Simulation summary

According to r2SCAN on r2SCAN+rVV10 geometries, a C atom (in C9H24N3Zr; bonded to 2 H, N and C; one of 3 alike) of the adsorbed product of the step O-H* + Zr(NEtMe)4 → O-Zr(NEtMe)3* + HNEtMe on hydroxylated α-Al2O3(0001), with 15.3 bridging OH per nm² (coverage 0.73 per nm²) (remark: the product may have lower forms) has an atoms-in-molecules (AIM) charge on C in the ground state of 0.41 e, a q<sub>Bader</sub>(C) with the core hole (hole charge included) of -0.72 e, a number of electrons gained by the adsorbate on core-hole formation from Bader analysis, which overestimates the charge transfer of 0.11 and a full span of initial-state C 1s XPS shifts within the set of like atoms (highest − lowest) of 0.11 eV. At the r2SCAN molecular dynamics level, the recoil ejection of Ru from the surface of Ru(0001), with a full layer of H in fcc hollows (kick along the outward normal to the Ru atom, which has 9 Ru-Ru and 3 Ru-H bonds to the surface and lies 1.04 Å below the highest atom, 1.01 nm² cell at 0 K) (remark: this method missed its lab check on differences between elements' cohesive energies; it probably has to squeeze past another atom; from the kinematics of one elastic head-on hit from behind, so not a sputtering threshold) shows a lowest helium-ion bombardment energy capable of producing the threshold recoil of 57.2 eV, a lowest neon-ion bombardment energy capable of producing the threshold recoil of 15.1 eV, a lowest argon-ion bombardment energy capable of producing the threshold recoil of 10.3 eV, a lowest krypton-ion bombardment energy capable of producing the threshold recoil of 8.45 eV, a lowest xenon-ion bombardment energy capable of producing the threshold recoil of 8.52 eV and an electron beam energy at the knock-on threshold of 299 keV. At the PBEsol on HSE06 geometries level, the (Sr<sub>Hf</sub>–Sr<sub>Hf</sub>) defect complex in HfO<sub>2</sub> (hafnium oxide) (space group Pca2<sub>1</sub>, No. 29) (charge 0, spin 1, about C1 symmetry, nucleus: O with 3 Hf at 2.12 to 2.22 Å and 1 O at 2.23 Å, 5.15 Å from the atom with the most spin) (remark: the electron may be partly the host's own) shows a ¹⁷O Fermi contact term of -18.1 MHz, an A<sub>dip</sub>(¹⁷O) (A∥ = A<sub>iso</sub> + 2A_dip) of -31.9 MHz, an e²qQ/h for ¹⁷O of -4.96 MHz and a site spin magnetisation (Voronoi-cell integration) of 0.408 electrons. According to DD-PBE0 on HSE06 geometries, the (Al<sub>La</sub>–Va<sub>O</sub>) defect complex in hexagonal lanthanum oxide (charge -2, spin 1, on the O site with 4 La at a mean 2.39 Å, about C1 symmetry, nucleus: La with 6 O at 2.38 to 2.84 Å, with the most spin) (remark: hardly checked against measurements for such a metal; the ground state is unsure; probably depends on the cell's size; the orbital term is left out, and may be large; the isotropic part lacks core polarization) has an A<sub>iso</sub>(¹³⁹La) of 36.5 MHz and an anisotropic HF constant b of ¹³⁹La (defined by A∥ = a + 2b) of 7.16 MHz. According to DFT-r2SCAN, Zn<sub>i</sub> migration in VN (vanadium nitride) (space group P-6m2, No. 187) has a QTAIM charge of Zn in the ground-state configuration of 0.30 e, a μ(Zn) in the lowest-energy state of 0 μB, a relaxation volume Ω<sub>rel</sub> of the lowest-energy state of 16.6 Å³, a d<sub>min</sub>(Zn-N) in the lowest-energy configuration of 1.79 Å and a d<sub>min</sub>(Zn-V) in the lowest-energy configuration of 2.22 Å. According to rev-vdW-DF2, an ordered monolayer of the phosphonic acid C12H27O3P (R-PO(OH)2 → RPO3H* + ½ H2, R = dodecyl) on bare WC(0001), ending in W (surface density 3.42 molecules per nm², 1 in each cell) (remark: not checked against measurements) has an average reaction energy per adsorbate (uncoated surface and gas as reference, negative = favourable) of -3.52 eV, a monolayer formation energy per unit area from the uncoated surface and the gas (negative if favourable) of -12.0 eV/nm² and a surface work function prior to functionalisation of 5.12 eV. At the DFT-HSE06 level, an O vacancy plus H close to the interface between monoclinic-phase HfO<sub>2</sub>(001) and amorphous SiO<sub>2</sub> (2.5 Å from interface 1 in m-HfO<sub>2</sub>) (remark: one site in one model; not checked against measurements) shows an energy required to remove the H atom to a free neutral atom at fixed defect charge 0 of 2.39 eV. According to DFT-r2SCAN, a Ga atom (bonded to 4 O; 3.95 Å from the defect) at an O vacancy (charge +2; the missing O was bonded to 1 In and 2 Ga; nearest metals Ga at 1.8 Å, In at 1.9 Å, Ga at 2.9 Å, Ga at 3.2 Å and In at 3.7 Å) in amorphous In-Ga mixed oxide with a molar In-to-Ga ratio of 1:1 (remark: not checked against measurements; a learned potential made the glass; without the cell's charged background, about 0.2 eV higher per unit of positive charge; with the core hole its sign may differ) has an initial-state contribution to the Ga 1s binding energy shift from the average over Ga atoms in the defect-free film of -0.18 eV and a Ga 1s binding energy shift in the initial-state approximation, relative to the same atom without the defect of -0.42 eV. At the G0W0@ωB97X-D3(BJ)//ωB97X-D3(BJ) level, gaseous ScCl2(OEt) (name: dichloro(ethoxo)scandium) (remark: not checked against measurements) shows an electron binding energy of occupied level 1, numbered downward from the highest with degenerate levels taken together of 11.0 eV, an electron binding energy of occupied level 2, numbered downward from the highest with degenerate levels taken together of 11.4 eV, an electron binding energy of occupied level 3, numbered downward from the highest with degenerate levels taken together of 11.6 eV, an electron binding energy of occupied level 4, numbered downward from the highest with degenerate levels taken together of 11.7 eV, an electron binding energy of occupied level 5, numbered downward from the highest with degenerate levels taken together of 12.3 eV and an electron binding energy of occupied level 6, numbered downward from the highest with degenerate levels taken together of 12.6 eV. According to rev-vdW-DF2, RuF5 adsorbed on Ru/Si-terminated CsCl-type RuSi(110) precovered with 7.2 CH3 per nm² (A = 0.97 nm²) (remark: the surface itself rearranges; the layer rearranges into a higher form than its reference, and a lower one may exist) has a d<sub>min</sub>(Ru–Si), adsorbate Ru to surface Si of 2.51 Å, a shortest bond from adsorbate Ru to surface Ru of 2.83 Å, a d<sub>min</sub>(F–Ru), adsorbate F to surface Ru of 2.14 Å, a d<sub>min</sub>(F–Si), adsorbate F to surface Si of 1.77 Å and a d<sub>max</sub>(Ru-F) within the adsorbate of 2.03 Å. At the DFT-PBEsol level, the band of the skeletal bend at CH bonded to two C and two Mo (mixed with the skeletal bend at C bonded to two C and two Mo; the higher in wavenumber of 2 such; one mode per cell) at the reacting site after the step C5H5* → C5H4* + H* (earlier: Cp is adsorbed alone) on bare Mo(110) (1.1 nm² cell) (remark: such values missed their lab check in r2SCAN+rVV10; the product may have lower forms) shows a ν̃_harm of 618 cm^-1. According to PBEsol on HSE06 geometries, the (Hf<sub>Al</sub>–O<sub>N</sub>) defect complex in AlN (aluminum nitride) (charge +1, spin 1/2, about C1 symmetry, nucleus: Al with 4 N at 1.88 to 1.90 Å, 5.32 Å from the atom with the most spin) (remark: the isotropic part lacks core polarization) has an a<sub>iso</sub>(²⁷Al) of 30.4 MHz and a b(²⁷Al) = (A<sub>∥</sub> − A<sub>iso</sub>)/2 of 1.63 MHz.